Simulation summary

1. (Ca, Ta) co-doped monoclinic Hf0.5Zr0.5O2 (P21/c) with 6.25% Ca and 12.5% Ta on the cation sites, no applied stress, one SQS realization with cell contents Hf13Zr13Ta4Ca2O64: r2SCAN+rVV10 mean Bader charge of Ta 3.02 e, mean Bader charge of Hf 2.72 e, mean Bader charge of Zr 2.68 e, mean Bader charge of Ca 1.58 e, mean Bader charge of O -1.34 e